LAK gives Mg3Al2O6 [No. 160] (remark: doubtful: it includes the strain energy of another functional's geometry) a formation energy from the elements of -3.05 eV atom⁻¹.

LDA gives Cr3Ge [No. 223] a formation energy from the elements of -0.13 eV atom⁻¹.

WC gives Ba2ZnB2O6 [No. 166] (remark: doubtful: it includes the strain energy of another functional's geometry) a formation energy from the elements of -2.54 eV atom⁻¹.

r²SCAN gives CoRh [Pnma] a formation energy from the elements of 0.00 eV atom⁻¹.

r²SCAN+D3(BJ) predicts that NbWS4 [No. 10] has a formation energy from the elements of -0.95 eV atom⁻¹.

SevenNet-0 (machine-learned potential) gives WNbRu4Co2 [No. 25] a formation energy from the elements of -0.06 eV atom⁻¹.

PET-OMat-S (machine-learned potential) predicts that L21 MnCu2Sb has a formation energy from the elements of 0.21 eV atom⁻¹.

BLYP predicts that Ti2RuNiP2 [I-42d] (remark: doubtful: it includes the strain energy of another functional's geometry) has a formation energy from the elements of -0.77 eV atom⁻¹.

r²SCAN gives Mo2GaC [No. 160] a formation energy from the elements of -0.15 eV atom⁻¹.

LDA predicts that Hf4FeGa [No. 124] (remark: doubtful: it includes the strain energy of another functional's geometry) has a formation energy from the elements of -0.33 eV atom⁻¹.

HSE gives MnCu14Al [No. 123] a formation energy from the elements of -0.05 eV atom⁻¹.

r²SCAN+SOC gives SrAg2Pt [Cmcm] (remark: doubtful: it includes the strain energy of another functional's geometry) a formation energy from the elements of -0.35 eV atom⁻¹.

LDA gives Hf4C3O [No. 166] (remark: doubtful: it includes the strain energy of another functional's geometry) a formation energy from the elements of -1.52 eV atom⁻¹.

PET-MAD-S 1.6 (machine-learned potential) gives Cd3SnPb2As3Sb3 [No. 8] a formation energy from the elements of -0.06 eV atom⁻¹.

rSCAN gives GaAsAl4N2P4 [No. 8] (remark: doubtful: it includes the strain energy of another functional's geometry) a formation energy from the elements of -0.59 eV atom⁻¹.

rVV10 predicts that GeSnSSe [No. 25] has a formation energy from the elements of -0.40 eV atom⁻¹.